DFT results

Compound  Symmetry  System  Method  Remark  Spin density integrated over the atom's Voronoi cell [electrons]
3C-carborundum  -  Vac_Si–O_C center, 3C polytype, charge -1, spin 1/2, about Cs symmetry, nucleus: C with 4 Si at 1.88 to 1.91 Å, 2.94 Å from the atom with the most spin, mean of 2 alike  r²SCAN on HSE06 geometries  -  0.036
monoclinic HfO2  P21/c  Cu on Hf's site, charge +1, spin 1, about C1 symmetry, nucleus: Hf with 7 O at 2.06 to 2.17 Å, 4.44 Å from the atom with the most spin  DD-PBE0 on HSE06 geometries  a lower, rearranged state exists; the ground state is unsure  -0.017
elemental silicon-I  -  Zn_Si–N_Si center, charge 0, spin 1/2, about Cs symmetry, nucleus: Si with 3 Si at 2.32 to 2.36 Å and 1 Zn at 2.48 Å, with the most spin, mean of 2 alike  r²SCAN on HSE06 geometries  -  0.145
bixbyite yttrium(III) oxide  -  Vac_O–Vac_O center, charge +1, spin 1/2, about C2 symmetry, nucleus: Y with 5 O at 2.18 to 2.30 Å, 3.62 Å from the atom with the most spin, mean of 2 alike  DD-PBE0 on HSE06 geometries  -  0.132
Si2N2O  Cmc21  Fe on Si's site, charge 0, spin 2, about C1 symmetry, nucleus: Si with 1 O at 1.62 Å and 3 N at 1.70 to 1.73 Å, 3.11 Å from the atom with the most spin  r²SCAN on HSE06 geometries  -  0.018
alpha-quartz silicon dioxide  #154  Sc_Si center, charge 0, spin 1/2, about C1 symmetry, nucleus: Si with 4 O at 1.60 to 1.63 Å, 4.17 Å from the atom with the most spin  r²SCAN on HSE06 geometries  HSE06, which gave the structure, may spread the hole too far  0.000
ZrSiO4  I41/amd  vacancy of Si, charge -3, spin 1/2, about Cs symmetry, nucleus: Zr with 8 O at 1.91 to 2.37 Å, 4.52 Å from the atom with the most spin  r²SCAN on HSE06 geometries  this charge is never the stable one  0.002
beta-trisilicon tetranitride  #176  Mn_Si center, charge -1, spin 2, about Cs symmetry, nucleus: Si with 4 N at 1.70 to 1.74 Å, 2.99 Å from the atom with the most spin  r²SCAN on HSE06 geometries  -  0.008